Simulation summary

TaCrSrBaO6 (space group F-43m) (under an applied pressure of 4 GPa) was studied in r2SCAN meta-GGA (remark: not the ground state; without LO-TO splitting), where its top optical phonon equals 851 cm⁻¹.

Within DFT (PBEsol), AgCr4NiS8 (space group F-43m) (remark: doubtful; without LO-TO splitting) is found to have a top optical phonon of 410 cm⁻¹.

Within PET-MAD-S 1.6 (machine-learned potential), Pt3Mg3Ge (space group R-3m) (remark: without LO-TO splitting) is found to have a top optical phonon of 347 cm⁻¹.

Within DFT (PBEsol), Cu2PtNiSr4P4 (space group Imm2) (ε_biax = +2% in the (001) plane) (remark: without LO-TO splitting) is found to have a top optical phonon of 332 cm⁻¹.

Within PET-OMat-S (machine-learned potential), CuCo4Sc5 (space group P4/mmm) (remark: without LO-TO splitting) is found to have a top optical phonon of 303 cm⁻¹.

Within DFT (PBEsol), Cd2HgSe2Te (space group P3m1) (remark: without LO-TO splitting) is found to have a top optical phonon of 178 cm⁻¹.

hcp Pb (space group P63/mmc) was studied in DFT (PBEsol) (remark: without LO-TO splitting), where its top optical phonon equals 73 cm⁻¹.

Within r2SCAN meta-GGA, Ga4InP2As3 (space group R3m) (under an applied pressure of 2 GPa) (remark: without LO-TO splitting) is found to have a top optical phonon of 385 cm⁻¹.